HSE06 hybrid DFT gives NaSrInAs2 (space group C2/m) a theoretical least direct gap of 0.84 eV and a theoretical band gap with spin-orbit coupling of 0.81 eV. r2SCAN meta-GGA predicts that orthorhombic SrAgAsO<sub>4</sub> (space group Cmcm) has a shear modulus of 25.3 GPa, a Young's modulus of 69.0 GPa, a Poisson ratio of 0.37, a density of 5.22 g/cm³, a hydrostatic bulk modulus of 85.2 GPa and a universal anisotropy index of 1.7. r2SCAN+U+rVV10 predicts that MgMnCl6 (space group C2) has an electron effective mass of 2.60 electron masses. r2SCAN+rVV10 predicts that InRhCl6 (space group C2) has a mean Bader charge (In) of 1.71 e, a mean Bader charge (Rh) of 1.02 e and a mean Bader charge (Cl) of -0.46 e.